DFT results

compound & symmetry & system & functional & ⟨δ⟩ relative to Ir metal [mm/s] \\
\hline
Nb2Ru3Ir3 & No. 47 & Mössbauer hyperfine parameters of 193Ir & r2SCAN & 1.08 \\